Computed values

1. CaY4 (I4/m, #87): rVV10 calculated energy gap 0.00 eV